Relaxed structures from a DFT study of interstitial Na at the threading screw (c-type) dislocation in ZnO (P63mc)

They can include metastable forms and reference structures, such as a clean host or a free molecule. Learned potentials proposed many of the starting structures, and made any amorphous part.

The defect in the dipole's cell (NaO336Zn336, charge -1), relaxed in r2SCAN:
673
Lattice="17.7143 -19.567 2.6031 20.9673 19.567 -2.603 0 0 10.4225" pbc="T T T"
O 27.65 12.106 -1.483
O 18.05 12.108 -1.414
O 16.476 14.877 -1.448
O 21.23 12.135 -1.274
O 24.444 12.133 -1.296
O 19.626 14.967 -1.197
Zn 14.751 10.251 -1.061
O 22.847 14.951 -1.122
Zn 27.701 10.224 -0.902
Zn 16.383 13.004 -0.886
O 21.238 17.768 -0.89
Zn 16.38 7.49 -0.84
Zn 17.995 10.249 -0.793
Zn 26.06 7.456 -0.747
Zn 21.213 10.261 -0.672
Zn 24.454 10.254 -0.705
Zn 26.091 13.032 -0.703
Zn 19.6 13.071 -0.668
Zn 17.962 4.662 -0.55
Zn 19.59 7.452 -0.648
Zn 22.824 7.464 -0.614
Zn 22.84 13.05 -0.604
Zn 17.971 15.88 -0.617
Zn 24.427 4.677 -0.474
Zn 21.192 4.673 -0.438
Zn 21.222 15.846 -0.442
Zn 19.576 1.89 -0.193
Zn 22.78 1.893 -0.162
Zn 25.982 1.899 -0.246
O 5.148 4.651 -0.117
Zn 17.911 -0.893 0.131
Zn 21.163 -0.898 0.138
Zn 1.919 0.891 0.064
Zn 5.14 0.879 0.085
Zn 34.121 0.878 0.095
Zn 37.383 0.884 0.072
O 8.31 4.774 0.089
Zn 14.575 -0.89 0.21
Zn 24.393 -0.893 0.195
Zn 8.326 0.833 0.194
O 9.769 2.129 0.18
O 34.042 4.651 0.161
O 29.037 -2.134 0.374
Zn 27.564 -0.847 0.408
O 9.99 7.458 0.431
Zn 16.331 -3.667 0.541
Zn 6.739 3.656 0.497
O 11.451 -4.663 0.628
Zn 26.032 -3.679 0.601
O 11.643 4.65 0.618
O 11.59 10.255 0.577
O 30.965 -4.646 0.682
O 30.78 4.579 0.693
Zn 11.533 1.53 0.766
Zn 32.498 3.556 0.838
O 13.208 7.467 0.799
Zn 13.119 -3.599 0.873
Zn 30.839 -1.563 0.911
Zn 9.829 3.922 0.936
Zn 8.281 6.576 0.866
O 29.24 7.417 0.933
O 14.805 10.27 0.918
Zn 27.596 -6.586 0.967
Zn 29.143 -3.958 1.048
O 8.28 -4.633 1.096
O 32.769 -1.967 1.086
O 13.433 1.999 1.097
O 16.414 7.471 1.138
O 27.634 10.225 1.077
O 16.41 13.091 1.089
O 9.955 -1.735 1.21
O 27.592 4.628 1.242
O 14.818 4.699 1.161
Zn 11.536 6.529 1.232
O 26.008 7.444 1.229
O 18.015 10.278 1.184
Zn 11.56 -6.518 1.252
Zn 30.868 -6.516 1.328
Zn 30.921 6.439 1.334
O 19.595 7.443 1.329
O 21.21 10.277 1.307
O 24.421 10.273 1.273
O 19.615 13.11 1.311
O 26.044 13.078 1.279
Zn 9.948 -9.346 1.387
O 5.105 -4.627 1.401
O 17.968 4.614 1.429
O 22.804 7.453 1.366
Zn 13.136 9.342 1.394
O 22.826 13.087 1.373
O 18.008 15.941 1.366
Zn 9.97 -3.712 1.517
O 21.18 4.628 1.542
O 24.398 4.634 1.506
Zn 29.304 9.283 1.548
Zn 14.743 12.142 1.538
O 21.228 15.896 1.536
Zn 8.348 -6.531 1.621
O 6.721 -1.825 1.577
O 35.721 -1.749 1.588
O 29.059 1.779 1.593
Zn 32.51 -3.813 1.657
O 3.51 -1.817 1.72
O 16.321 1.769 1.696
O 25.916 1.835 1.744
Zn 13.135 3.827 1.678
Zn 29.297 3.768 1.739
Zn 14.745 6.59 1.674
Zn 16.363 9.354 1.711
O 19.542 1.813 1.787
O 22.752 1.824 1.818
Zn 27.675 6.531 1.752
Zn 26.054 9.316 1.823
Zn 17.978 12.144 1.821
Zn 27.665 12.063 1.757
Zn 16.351 14.948 1.769
Zn 17.958 6.524 1.925
Zn 19.589 9.329 1.9
Zn 22.821 9.337 1.943
Zn 24.446 12.125 1.937
Zn 6.759 -3.756 2.006
O 1.912 0.977 2.042
O 37.337 1 2.047
Zn 16.315 3.723 2.024
Zn 21.196 6.535 2.04
Zn 24.433 6.54 1.996
Zn 21.201 12.138 1.958
Zn 19.572 14.948 2.036
O 17.897 -0.995 2.114
O 21.161 -0.978 2.121
O 5.161 0.973 2.071
O 33.975 1.104 2.12
Zn 26.052 3.764 2.139
Zn 22.829 14.914 2.11
Zn 3.507 -3.741 2.158
O 14.543 -1.051 2.241
O 24.413 -0.981 2.184
Zn 34.019 -0.911 2.21
O 8.37 0.996 2.192
Zn 19.556 3.74 2.216
Zn 22.8 3.748 2.248
Zn 8.268 -0.941 2.281
Zn 11.068 -0.667 2.262
Zn 14.599 0.959 2.318
Zn 21.215 17.695 2.347
O 19.619 -14.905 2.412
O 19.557 -3.755 2.394
O 22.808 -3.755 2.428
Zn 5.129 -0.968 2.43
O 27.63 -0.988 2.393
Zn 37.314 -0.943 2.422
Zn 30.285 0.59 2.424
O 16.359 -14.894 2.477
O 16.307 -3.759 2.519
Zn 1.887 -0.954 2.455
Zn 17.922 0.944 2.491
Zn 21.147 0.95 2.542
Zn 27.438 0.953 2.527
O 6.764 3.747 2.487
O 17.98 -12.124 2.615
O 21.224 -12.117 2.597
O 19.59 -9.324 2.644
O 17.957 -6.532 2.624
O 21.195 -6.529 2.576
O 26.058 -3.765 2.591
Zn 24.348 0.956 2.564
O 24.43 -12.083 2.727
O 22.818 -9.309 2.684
O 24.441 -6.539 2.682
O 11.543 1.097 2.699
O 14.725 -12.119 2.797
O 16.352 -9.343 2.755
O 14.716 -6.586 2.824
Zn 19.534 -1.834 2.834
Zn 3.527 1.824 2.783
Zn 35.709 1.842 2.788
O 32.442 3.826 2.825
O 8.35 6.559 2.842
O 26.065 -9.342 2.877
O 27.663 -6.575 2.942
O 13.071 -3.811 2.86
Zn 16.27 -1.813 2.876
Zn 22.775 -1.834 2.87
O 30.87 -1.155 2.858
Zn 6.736 1.817 2.91
O 9.954 3.839 2.887
Zn 17.995 -15.874 2.969
Zn 21.225 -15.892 2.975
O 13.093 -9.339 3.015
O 29.266 -3.875 2.996
Zn 25.984 -1.843 3.031
O 9.982 9.311 3.032
Zn 14.767 -15.879 3.103
O 11.459 -12.143 3.113
Zn 17.957 -4.628 3.143
Zn 21.177 -4.629 3.095
Zn 5.113 4.626 3.104
Zn 19.606 -13.083 3.17
Zn 22.816 -13.09 3.23
Zn 19.586 -7.446 3.243
O 11.486 -6.528 3.231
Zn 24.4 -4.635 3.191
Zn 9.825 1.909 3.215
O 11.597 6.491 3.214
Zn 16.381 -13.083 3.263
Zn 17.994 -10.276 3.299
Zn 21.201 -10.265 3.271
Zn 22.794 -7.433 3.279
O 30.922 -6.506 3.308
Zn 14.765 -4.69 3.332
Zn 32.613 1.949 3.347
Zn 34.145 4.671 3.328
O 30.847 6.479 3.321
Zn 24.394 -10.238 3.399
O 9.879 -9.335 3.365
Zn 16.386 -7.469 3.359
Zn 13.188 -1.951 3.428
Zn 29.123 -1.947 3.362
Zn 8.258 4.675 3.398
O 13.2 9.287 3.374
Zn 13.149 -13.088 3.502
Zn 14.767 -10.269 3.479
Zn 25.995 -7.467 3.466
Zn 27.558 -4.689 3.497
O 9.768 -3.857 3.486
O 29.245 9.287 3.529
O 14.813 12.1 3.516
O 8.251 -6.566 3.601
O 32.512 -3.645 3.623
O 13.13 3.573 3.645
O 14.779 6.454 3.647
Zn 27.638 -10.239 3.657
Zn 13.16 -7.476 3.651
O 29.113 3.842 3.694
O 27.594 6.551 3.73
Zn 9.923 7.444 3.65
O 16.405 9.283 3.688
O 27.631 12.09 3.735
O 16.469 14.892 3.738
Zn 11.547 -10.298 3.792
Zn 29.244 -7.43 3.764
Zn 11.543 -4.647 3.828
O 26.014 9.322 3.8
Zn 11.534 10.252 3.813
O 18.034 12.099 3.796
Zn 30.829 -4.633 3.937
Zn 11.472 4.64 3.872
Zn 30.925 4.588 3.905
O 17.989 6.464 3.904
O 19.617 9.289 3.877
O 22.818 9.312 3.922
O 21.225 12.131 3.937
O 24.437 12.141 3.915
Zn 9.947 -7.483 4.018
O 6.688 -3.659 3.995
O 11.345 -1.387 3.982
O 30.768 1.448 4.033
O 16.356 3.643 4.001
O 21.202 6.486 4.017
O 24.404 6.491 3.976
Zn 13.117 7.441 4.05
O 19.621 14.955 4.017
O 3.478 -3.682 4.137
O 25.997 3.673 4.127
Zn 29.316 7.415 4.147
O 22.847 14.953 4.09
O 34.085 -0.77 4.192
O 19.571 3.679 4.194
O 22.786 3.685 4.227
Zn 14.745 10.243 4.151
Zn 32.336 -1.777 4.335
O 8.197 -0.801 4.261
O 14.585 0.836 4.314
Zn 27.69 10.21 4.318
Zn 16.37 13.028 4.307
O 21.242 17.758 4.326
Zn 8.274 -4.784 4.378
Zn 9.562 -2.165 4.355
O 1.881 -0.893 4.433
O 5.083 -0.885 4.409
O 37.33 -0.878 4.397
Zn 12.731 1.721 4.38
Zn 14.672 4.608 4.352
Zn 16.338 7.435 4.368
Zn 17.975 10.237 4.412
O 27.508 0.843 4.493
O 17.909 0.889 4.466
O 21.154 0.898 4.519
O 24.367 0.892 4.542
Zn 27.6 4.765 4.518
Zn 26.032 7.481 4.473
Zn 21.201 10.256 4.539
Zn 24.438 10.265 4.508
Zn 26.084 13.042 4.51
Zn 19.589 13.059 4.54
Zn 5.107 -4.665 4.627
Zn 28.962 2.123 4.579
Zn 19.569 7.444 4.559
Zn 22.808 7.463 4.599
Zn 22.831 13.052 4.608
Zn 17.958 15.862 4.607
Zn 17.917 4.644 4.663
Zn 24.41 4.671 4.733
O 19.569 -1.875 4.814
Zn 35.635 -1.837 4.814
O 3.586 1.88 4.76
Zn 16.213 1.855 4.823
O 35.864 1.95 4.754
Zn 21.172 4.667 4.772
Zn 21.215 15.84 4.768
O 17.985 -15.795 4.948
Zn 6.691 -1.885 4.902
O 16.331 -1.879 4.863
O 22.816 -1.876 4.851
O 6.865 1.859 4.892
O 21.234 -15.817 4.954
Zn 3.486 -1.889 4.96
O 26.068 -1.877 5.013
Zn 19.52 1.883 5.01
O 14.734 -15.768 5.076
O 19.611 -13.031 5.147
O 17.953 -4.649 5.121
O 21.202 -4.649 5.074
O 10.196 1.876 5.147
Zn 22.759 1.895 5.058
Zn 25.965 1.911 5.052
O 5.184 4.645 5.086
O 16.364 -13.019 5.239
O 22.842 -13.034 5.209
O 21.219 -10.236 5.249
O 19.592 -7.441 5.221
O 24.456 -4.656 5.173
O 17.992 -10.25 5.275
O 16.38 -7.484 5.334
O 22.832 -7.435 5.257
O 14.783 -4.782 5.311
O 29.292 -1.942 5.291
Zn 17.955 -0.888 5.339
Zn 1.954 0.896 5.269
Zn 5.195 0.883 5.299
Zn 34.307 0.891 5.305
Zn 37.43 0.903 5.258
O 32.904 2.238 5.274
O 34.196 4.838 5.305
Zn 18.001 -17.724 5.368
O 24.445 -10.234 5.375
O 26.063 -7.47 5.442
O 13.32 -2.14 5.402
Zn 21.187 -0.894 5.352
Zn 24.421 -0.884 5.419
Zn 14.762 -0.845 5.423
Zn 8.534 0.874 5.394
O 8.429 4.647 5.367
O 13.118 -12.981 5.473
O 14.736 -10.225 5.455
O 27.677 -4.698 5.467
Zn 27.701 -0.88 5.548
Zn 19.612 -14.938 5.646
O 13.097 -7.468 5.634
Zn 19.584 -3.676 5.629
O 10.006 7.447 5.628
Zn 16.386 -14.935 5.727
O 29.322 -7.469 5.745
Zn 16.351 -3.666 5.731
Zn 22.815 -3.681 5.658
Zn 6.763 3.655 5.729
Zn 21.213 -12.119 5.83
O 11.491 -10.27 5.773
Zn 21.203 -6.478 5.812
O 11.443 -4.66 5.825
Zn 26.035 -3.672 5.84
O 11.638 4.647 5.844
O 11.593 10.247 5.791
Zn 18.007 -12.133 5.85
Zn 19.604 -9.299 5.877
Zn 22.808 -9.288 5.924
Zn 17.989 -6.481 5.85
Zn 24.427 -6.481 5.92
O 30.938 -4.665 5.912
Zn 31.165 1.504 5.934
O 30.799 4.632 5.905
Zn 14.789 -12.115 6.013
Zn 24.4 -12.104 5.977
Zn 16.405 -9.336 5.988
O 9.875 -7.479 6
Zn 11.55 -1.558 5.977
O 13.197 7.445 6.024
Zn 26.029 -9.319 6.112
Zn 14.805 -6.59 6.076
Zn 9.973 3.577 6.077
Zn 32.651 3.987 6.107
Zn 8.339 6.489 6.059
O 29.231 7.451 6.132
O 14.803 10.253 6.128
Zn 13.16 -9.343 6.244
Zn 27.64 -6.53 6.167
Zn 13.258 -3.936 6.154
Zn 29.23 -3.672 6.171
O 9.649 -2.012 6.298
O 32.612 -1.867 6.29
O 14.8 4.614 6.324
O 16.399 7.44 6.343
O 27.645 10.27 6.297
O 16.44 13.026 6.286
Zn 11.557 -12.154 6.352
Zn 11.549 -6.542 6.434
O 8.26 -4.71 6.353
O 13.124 1.713 6.445
O 26.016 7.461 6.45
O 18.021 10.242 6.389
O 29.198 1.875 6.522
O 27.616 4.66 6.492
Zn 11.522 6.499 6.47
O 19.603 7.432 6.538
O 21.22 10.268 6.518
O 24.428 10.279 6.486
O 19.629 13.091 6.521
O 26.058 13.095 6.489
Zn 9.95 -9.354 6.594
Zn 30.853 -6.509 6.556
O 5.104 -4.617 6.606
O 17.975 4.617 6.646
Zn 30.904 6.497 6.551
O 22.815 7.446 6.578
Zn 13.137 9.323 6.604
O 22.84 13.087 6.586
O 18.035 15.917 6.598
Zn 32.491 -3.731 6.745
Zn 13.112 3.69 6.742
O 24.427 4.616 6.713
Zn 14.749 12.126 6.736
O 21.252 15.891 6.747
O 35.707 -1.788 6.793
O 16.362 1.813 6.819
O 21.201 4.62 6.752
Zn 14.734 6.513 6.844
Zn 29.307 9.313 6.762
Zn 8.336 -6.601 6.87
Zn 9.943 -3.844 6.877
O 3.519 -1.814 6.941
O 6.752 -1.78 6.874
Na 30.666 -1.057 6.872
Zn 16.359 9.326 6.911
O 19.574 1.814 6.991
O 22.819 1.813 7.036
O 26.088 1.785 7.023
Zn 29.309 3.76 6.97
Zn 27.685 6.563 6.984
Zn 26.068 9.34 7.037
Zn 18.005 12.1 7.031
Zn 16.421 14.85 6.996
Zn 17.96 6.528 7.134
Zn 19.601 9.316 7.111
Zn 24.467 12.134 7.147
Zn 6.759 -3.733 7.206
O 1.982 0.972 7.248
O 37.487 0.986 7.236
Zn 16.319 3.743 7.245
Zn 21.206 6.528 7.249
Zn 24.446 6.529 7.203
Zn 22.833 9.331 7.154
Zn 21.22 12.129 7.169
Zn 19.608 14.927 7.245
O 18.075 -17.663 7.341
O 17.94 -0.982 7.326
O 21.204 -0.975 7.333
Zn 33.966 -0.899 7.348
O 5.216 0.983 7.281
O 34.448 1.006 7.261
Zn 26.082 3.739 7.349
Zn 22.857 14.915 7.321
Zn 3.507 -3.739 7.375
O 14.719 -1.016 7.424
O 24.477 -0.984 7.4
O 8.562 1.039 7.425
Zn 19.57 3.741 7.42
Zn 8.468 -0.97 7.503
Zn 12.025 0.624 7.487
Zn 14.817 0.921 7.515
Zn 22.823 3.741 7.463
Zn 21.253 17.694 7.549
O 19.645 -14.903 7.624
O 19.583 -3.746 7.608
O 22.834 -3.75 7.637
O 27.851 -1.017 7.599
Zn 37.293 -0.945 7.599
O 31.637 0.803 7.584
O 16.396 -14.883 7.704
O 16.329 -3.756 7.721
Zn 1.887 -0.955 7.664
Zn 5.14 -0.955 7.656
Zn 17.949 0.959 7.686
Zn 21.19 0.956 7.744
Zn 27.819 0.984 7.67
O 6.787 3.748 7.707
O 18.004 -12.114 7.827
O 21.246 -12.12 7.809
O 17.975 -6.527 7.83
O 21.213 -6.528 7.789
O 26.086 -3.737 7.818
Zn 24.452 0.957 7.764
O 19.607 -9.321 7.855
O 22.841 -9.32 7.9
O 24.456 -6.527 7.898
O 11.539 -1.135 7.921
O 24.476 -12.126 7.95
O 14.78 -12.047 7.991
O 16.378 -9.317 7.965
Zn 3.585 1.832 7.992
O 8.368 6.568 8.034
O 26.076 -9.342 8.087
O 14.739 -6.57 8.053
O 27.686 -6.57 8.141
O 13.134 -3.857 8.105
Zn 16.357 -1.827 8.15
Zn 19.576 -1.823 8.05
Zn 22.829 -1.826 8.081
Zn 6.834 1.8 8.057
Zn 35.962 1.861 8.087
Zn 33.028 2.024 8.13
O 10.02 3.791 8.064
O 32.526 3.906 8.074
Zn 18.02 -15.878 8.182
Zn 21.251 -15.89 8.183
O 13.1 -9.319 8.226
O 29.323 -3.765 8.173
Zn 26.107 -1.787 8.193
O 9.98 9.314 8.243
Zn 14.783 -15.88 8.297
O 11.472 -12.114 8.34
Zn 17.984 -4.625 8.343
Zn 21.204 -4.625 8.305
Zn 5.138 4.62 8.327
Zn 19.623 -13.082 8.381
Zn 22.835 -13.097 8.444
O 11.484 -6.506 8.416
Zn 24.431 -4.617 8.41
O 11.596 6.508 8.45
Zn 16.396 -13.067 8.463
Zn 18.009 -10.27 8.513
Zn 21.216 -10.267 8.482
Zn 19.602 -7.444 8.453
Zn 22.815 -7.437 8.488
O 30.917 -6.511 8.538
Zn 13.264 -1.93 8.45
Zn 8.326 4.67 8.533
O 30.837 6.446 8.534
Zn 24.419 -10.267 8.604
O 9.879 -9.301 8.576
Zn 16.412 -7.455 8.586
Zn 14.831 -4.688 8.619
Zn 27.628 -4.67 8.635
Zn 9.91 1.931 8.631
Zn 34.232 4.708 8.617
O 13.202 9.308 8.583
Zn 13.217 -12.957 8.736
Zn 14.791 -10.217 8.697
Zn 26.016 -7.46 8.666
O 32.617 -3.802 8.741
O 13.315 3.836 8.71
O 29.249 9.275 8.741
O 14.825 12.106 8.718
O 8.301 -6.471 8.845
O 9.947 -3.597 8.845
O 14.831 6.547 8.825
Zn 27.641 -10.257 8.865
Zn 13.161 -7.454 8.853
Zn 29.134 -1.944 8.851
Zn 9.921 7.449 8.872
O 16.423 9.321 8.89
Zn 11.548 -10.261 9.006
Zn 29.244 -7.441 8.985
O 29.184 3.617 8.965
Zn 11.541 4.627 9.045
O 27.625 6.495 8.96
O 26.032 9.308 9.012
Zn 11.533 10.253 9.022
Zn 11.609 -4.656 9.079
Zn 30.868 -4.62 9.104
Zn 30.947 4.551 9.126
O 18.006 6.479 9.115
O 19.628 9.294 9.089
O 22.826 9.312 9.132
O 6.723 -3.654 9.184
O 11.745 1.356 9.201
O 16.392 3.647 9.234
O 21.214 6.489 9.227
O 24.415 6.491 9.18
Zn 13.134 7.458 9.24
Zn 9.964 -7.455 9.251
O 30.973 -1.252 9.301
O 26 3.679 9.327
O 3.507 -3.682 9.353
O 34.215 -0.778 9.378
Zn 31.114 0.672 9.423
O 19.597 3.68 9.399
O 22.801 3.688 9.44
Zn 29.326 7.408 9.377
Zn 8.4 -4.625 9.546
Zn 32.765 -2.043 9.518
O 8.485 -0.845 9.501
O 14.893 0.784 9.494
Zn 6.738 -7.444 9.567
Zn 10.321 -1.742 9.568
O 1.921 -0.895 9.644
O 5.168 -0.896 9.632
O 37.385 -0.867 9.586
Zn 13.524 2.143 9.577
Zn 14.803 4.768 9.61
O 27.553 0.827 9.696
O 17.996 0.876 9.663
O 21.181 0.889 9.721
O 24.368 0.878 9.738
Zn 27.67 4.674 9.687
Zn 5.153 -4.647 9.84
Zn 6.856 -1.866 10.004
O 19.536 -1.876 10.03
Zn 35.731 -1.842 10.02
O 3.54 1.879 9.971
O 6.766 1.873 10.044
Zn 29.118 1.933 10.027
O 16.247 -1.869 10.133
O 22.788 -1.884 10.06
Zn 16.386 1.874 10.148
O 32.508 1.904 10.145
O 35.751 1.903 10.061
O 18.019 -15.794 10.165
O 21.258 -15.811 10.163
Zn 3.544 -1.882 10.16
O 26.027 -1.888 10.181
O 14.77 -15.771 10.294
O 21.183 -4.65 10.284
O 17.922 -4.643 10.325
O 16.37 -12.998 10.444
O 19.613 -13.019 10.358
O 22.844 -13.041 10.422
O 19.573 -7.434 10.432
O 24.436 -4.66 10.389
O 12.922 -1.892 10.381
O 17.976 -10.227 10.49
O 21.211 -10.234 10.459
O 22.817 -7.438 10.465
Zn 18.102 -17.72 10.593
O 24.434 -10.245 10.578
O 26.033 -7.5 10.642
O 16.336 -7.436 10.56
O 27.612 -4.786 10.613
O 14.67 -4.66 10.587
O 13.143 -12.968 10.711
O 14.733 -10.208 10.673
O 13.079 -7.46 10.832
Zn 19.564 -3.679 10.837
Zn 16.425 -14.909 10.917
Zn 19.641 -14.925 10.857
Zn 22.799 -3.685 10.869
Zn 21.221 -12.116 11.042
O 11.486 -10.272 10.984
O 29.315 -7.46 10.968
Zn 21.192 -6.479 11.021
Zn 18.012 -12.113 11.06
Zn 19.6 -9.293 11.089
Zn 22.806 -9.291 11.129
Zn 17.975 -6.472 11.07
Zn 24.414 -6.487 11.124
Zn 14.814 -12.088 11.245
Zn 24.412 -12.118 11.173
Zn 16.392 -9.296 11.203
O 9.885 -7.467 11.227
Zn 26.014 -9.341 11.321
Zn 14.746 -6.505 11.273
Zn 13.15 -9.328 11.458
Zn 11.546 -12.159 11.554
O 18.023 -17.672 12.571
